Computed values

At the transition-state theory on r2SCAN+rVV10 level, the reaction MoO2Cl2 → MoOCl2* + O* at a full inhibitor layer of aniline (bound by aniline → C6H6N* + ½ H2; 2.7 per nm²) on bare W(110) (1.48 nm² cell, gas at 10 Pa) (remark: not checked against measurements; a higher saddle may lie on the way; from a constrained structure, not a true saddle; other bonds change too; the product can fall back, so it assumes a further step that takes 1 s; with estimated vibrations) shows a log₁₀ of the net reaction rate per surface site (s⁻¹) at 250 °C, side reactions ignored of 4.0, a log₁₀ of the net reaction rate per surface site (s⁻¹) at 400 °C, side reactions ignored of 3.4 and a log₁₀ of the net reaction rate per surface site (s⁻¹) at 550 °C, side reactions ignored of 2.8. According to transition-state theory on r2SCAN+rVV10, the reaction AlMe2(OiPr) → C5H12AlO* + H* (by C-H scission; AlMe2(OiPr) = isopropoxodimethylaluminium) at a full inhibitor layer of acetylacetone (enol) (bound by Hacac → C5H7O2* + ½ H2; 2.7 per nm²) on bare copper(111) (1.48 nm² cell, gas at 10 Pa) (remark: not checked against measurements; the inhibitors move aside, over an unknown barrier; with estimated vibrations) has a log₁₀ of the net reaction rate per surface site (s⁻¹) at 150 °C, side reactions ignored of -10.3. At the transition-state theory on r2SCAN+rVV10 level, the reaction N-H* + Ru(dmpd)2 → N-Ru(dmpd)* + Hdmpd (Ru(dmpd)2 = bis(2,4-dimethylpentadienyl)ruthenium) on a-Si$_{3}$N$_{4}$ with 4.3 NH$_{2}$/nm² and 4.3 NH/nm² (1.16 nm² cell, gas at 10 Pa) (remark: this method missed its lab check on sticking probabilities; an upper limit; its edge-sharing tetrahedra may be unusually reactive; one patch of a glass that a learned potential made; the slab has a lower form) shows a log₁₀ of the net reaction rate per surface site (s⁻¹) at 150 °C, side reactions ignored of -5.3 and a log₁₀ of the net reaction rate per surface site (s⁻¹) at 250 °C, side reactions ignored of -4.7. At the transition-state theory on optB88-vdW//r2SCAN+rVV10 level, the reaction Si(OH)(OtBu)3 → Si(OH)(OtBu)2* + OtBu* (Si(OH)(OtBu)3 = tris(tert-butoxy)(hydroxy)silane) at a full inhibitor layer of butanethiol (bound by BuSH → C4H9S* + ½ H2; 5.9 per nm²) on bare molybdenum(110) (1.54 nm² cell, gas at 10 Pa) (remark: not checked against measurements; a structure isn't fully relaxed; a surface atom is drawn up, over an unknown barrier; from a constrained structure, not a true saddle; the final products' energy is unknown; with estimated vibrations) shows a log₁₀ of the net reaction rate per surface site (s⁻¹) at 150 °C, side reactions ignored of -115.1, a log₁₀ of the net reaction rate per surface site (s⁻¹) at 250 °C, side reactions ignored of -93.9 and a log₁₀ of the net reaction rate per surface site (s⁻¹) at 350 °C, side reactions ignored of -79.5. According to transition-state theory on ωB97M-V//r2SCAN+rVV10, the reaction [C7H17NO2Si]H* + Ru(EtCp)2 → [C7H17NO2Si]Ru(EtCp)* + EtCpH (Ru(EtCp)2 = bis(ethylcyclopentadienyl)ruthenium) at a full inhibitor layer of (3-aminopropyl)triethoxysilane (bound by APTES + H* → SiC7H18NO2* + C2H6O; 0.7 per nm²) on methylated amorphous SiO2 (a model of SiOCH), with 2.8 Si-CH3 and 1.4 OH per nm² (1.45 nm² cell, gas at 10 Pa) (remark: not checked against measurements; an unconfirmed saddle; one patch of a glass that a learned potential made; the separated products may be too high; the slab may have a lower form; with estimated vibrations) has a log₁₀ of the net reaction rate per surface site (s⁻¹) at 150 °C, side reactions ignored of -24.2, a log₁₀ of the net reaction rate per surface site (s⁻¹) at 250 °C, side reactions ignored of -18.9 and a log₁₀ of the net reaction rate per surface site (s⁻¹) at 350 °C, side reactions ignored of -15.8. According to transition-state theory on optB88-vdW//r2SCAN+rVV10, the reaction SiMe3(NMe2) → C5H14NSi* + H* (by C-H scission; SiMe3(NMe2) = (dimethylamino)trimethylsilane) on bare Ta(110) (1.23 nm² cell, gas at 10 Pa) (remark: r2SCAN+rVV10 missed its lab check on sticking probabilities) has a log₁₀ of the net reaction rate per surface site (s⁻¹) at 150 °C, side reactions ignored of 3.9, a log₁₀ of the net reaction rate per surface site (s⁻¹) at 250 °C, side reactions ignored of 2.8, a log₁₀ of the net reaction rate per surface site (s⁻¹) at 350 °C, side reactions ignored of 1.9 and a log₁₀ of the net reaction rate per surface site (s⁻¹) at 450 °C, side reactions ignored of 1.3. At the transition-state theory on r2SCAN+rVV10 level, the reaction C4H9S* → C4H8 + S* + H* at a full inhibitor layer of butanethiol (bound by BuSH → C4H9S* + H*; 0.8 per nm²) on bare noncrystalline HfO$_{2}$ (1.19 nm² cell) (remark: this method missed its lab check on layers' densities and losses; one patch of a glass that a learned potential made) shows a log₁₀ of the net reaction rate per surface site (s⁻¹) at 150 °C, side reactions ignored of -14.0, a log₁₀ of the net reaction rate per surface site (s⁻¹) at 250 °C, side reactions ignored of -8.8, a log₁₀ of the net reaction rate per surface site (s⁻¹) at 350 °C, side reactions ignored of -5.2 and a log₁₀ of the net reaction rate per surface site (s⁻¹) at 450 °C, side reactions ignored of -2.6. According to transition-state theory on optB88-vdW//r2SCAN+rVV10, the reaction Al(iBu)3 → C12H26Al* + H* (by C-H scission; Al(iBu)3 = triisobutylaluminium) at a full inhibitor layer of butanethiol (bound by BuSH → C4H9S* + ½ H2; 5.7 per nm²), less one molecule per cell, on bare ruthenium(0001) (1.57 nm² cell, gas at 10 Pa) (remark: not checked against measurements; an unconfirmed saddle; assumes that the H is carried off; with estimated vibrations) has a log₁₀ of the net reaction rate per surface site (s⁻¹) at 150 °C, side reactions ignored of 0.1, a log₁₀ of the net reaction rate per surface site (s⁻¹) at 250 °C, side reactions ignored of -0.4 and a log₁₀ of the net reaction rate per surface site (s⁻¹) at 350 °C, side reactions ignored of -0.7. According to transition-state theory on r2SCAN+rVV10, the reaction O-H* + SiCl4 → O-SiCl3* + HCl on non-crystalline Al$_{2}$O$_{3}$ with 7.2 surface OH groups per square nanometer (1.11 nm² cell, gas at 10 Pa) (remark: this method missed its lab check on sticking probabilities; a lower path may exist; an adduct forms first, over the path's highest saddle; includes a surface proton's move; one patch of a glass that a learned potential made; other bonds change too; the slab has a lower form) has a log₁₀ of the net reaction rate per surface site (s⁻¹) at 150 °C, side reactions ignored of 3.8, a log₁₀ of the net reaction rate per surface site (s⁻¹) at 250 °C, side reactions ignored of 3.2, a log₁₀ of the net reaction rate per surface site (s⁻¹) at 350 °C, side reactions ignored of 2.7 and a log₁₀ of the net reaction rate per surface site (s⁻¹) at 450 °C, side reactions ignored of 2.3. According to transition-state theory on r2SCAN+rVV10, the reaction 4 PC8H18O3* → P2C16H34O5* + PC8H19O3* + PC8H17O3* + H2O* at a full inhibitor layer of octylphosphonic acid (bound by OctPO3H2 → PC8H18O3* + ½ H2; 5.0 per nm²) on bare TiN(100) (1.78 nm² cell) (remark: this method missed its lab check on layers' densities and losses; a higher saddle may lie on the way; faster ways of decomposing weren't searched; other bonds change too; the product can fall back, so it assumes a further step that takes 1 s; the products may lie far above their lowest places; the saddle may be that of another motion; with estimated vibrations) has a log₁₀ of the net reaction rate per surface site (s⁻¹) at 150 °C, side reactions ignored of -15.7, a log₁₀ of the net reaction rate per surface site (s⁻¹) at 250 °C, side reactions ignored of -12.7, a log₁₀ of the net reaction rate per surface site (s⁻¹) at 350 °C, side reactions ignored of -10.7 and a log₁₀ of the net reaction rate per surface site (s⁻¹) at 450 °C, side reactions ignored of -9.2. At the transition-state theory on optB88-vdW//r2SCAN+rVV10 level, the reaction O-H* + Hf(NMe2)4 → O-Hf(NMe2)3* + HNMe2 (Hf(NMe2)4 = tetrakis(dimethylamido)hafnium) at a full inhibitor layer of butanethiol (bound by BuSH + OH* → C4H9S* + H2O; 5.8 per nm²) on hexagonal La$_{2}$O$_{3}$(0001) surface with a hydroxyl density of 10.0 OH/nm² (1.20 nm² cell, gas at 10 Pa) (remark: not checked against measurements; from a constrained structure, not a true saddle; the final products' energy is unknown; the slab has a lower form; the surface has many forms, and lower ones may exist; with estimated vibrations) shows a log₁₀ of the net reaction rate per surface site (s⁻¹) at 150 °C, side reactions ignored of -137.8, a log₁₀ of the net reaction rate per surface site (s⁻¹) at 250 °C, side reactions ignored of -113.0 and a log₁₀ of the net reaction rate per surface site (s⁻¹) at 350 °C, side reactions ignored of -96.1. At the transition-state theory on HSE06-D3(BJ)//r2SCAN+rVV10 level, the reaction O-H* + Ru(tmm)(CO)3 → O-Ru(CO)3(tmm·H)* (Ru(tmm)(CO)3 = tricarbonyl(trimethylenemethane)ruthenium) at a full inhibitor layer of butylphosphonic acid (bound by BuPO3H2 → PC4H10O3* + H*; 2.8 per nm²) on w-CoO(0001) with a bridging OH density of 5.7 × 10¹⁴ cm⁻² (Co native oxide model) (1.40 nm² cell, gas at 10 Pa) (remark: not checked against measurements; a higher saddle may lie on the way; a product has no bond to the surface, and might desorb; a surface atom is drawn up, over an unknown barrier; an unconfirmed saddle; other bonds change too; the product can fall back, so it assumes a further step that takes 1 s; the true top may be higher; with estimated vibrations) shows a log₁₀ of the net reaction rate per surface site (s⁻¹) at 150 °C, side reactions ignored of -12.2, a log₁₀ of the net reaction rate per surface site (s⁻¹) at 250 °C, side reactions ignored of -12.5 and a log₁₀ of the net reaction rate per surface site (s⁻¹) at 350 °C, side reactions ignored of -12.7.